Calculated properties

With r2SCAN+rVV10 on rescaled r2SCAN geometries, we obtain for I migration by the interstitial mechanism in IrO2 (P42/mnm) (remark: not checked against measurements; the small cell strains the interstitial, raising its energy; in at least one functional the barrier is too small to resolve; reaching this path from the most stable site may cost more) a migration barrier for diffusion along [001] (without zero-point energy) of 0.11 eV and a migration barrier for diffusion along [001] (with zero-point energy from r2SCAN) of 0.10 eV.

With r2SCAN, we obtain for helium interstitial migration in VSi<sub>2</sub> (P6<sub>2</sub>22) (remark: not checked against measurements; reaching this path from the most stable site may cost more) a migration barrier for diffusion along [001] (without zero-point energy) of 0.11 eV and a migration barrier for diffusion along [001] (with zero-point energy) of 0.09 eV.

With PBEsol on rescaled r2SCAN geometries, we obtain for He migration by the interstitial mechanism in Ti2N (P42/mnm) (remark: not checked against measurements; in at least one functional the barrier is too small to resolve) a migration barrier for diffusion along [001] (without zero-point energy) of 0.04 eV and a migration barrier for diffusion along [001] (with zero-point energy from r2SCAN) of 0.03 eV.